crystal  system  method  remark  ⁴⁷Ti quadrupolar coupling constant [MHz]
rutile (TiO2)  vanadium dopant on a Ti site, charge 0, spin 1/2, about C2v symmetry, nucleus: Ti with 6 O at 1.90 to 2.01 Å, 2.92 Å from the atom with the most spin, mean of 2 alike  r2SCAN on HSE06 geometries  not checked against measurements; its structure isn't quite that of the measured centre  -18.6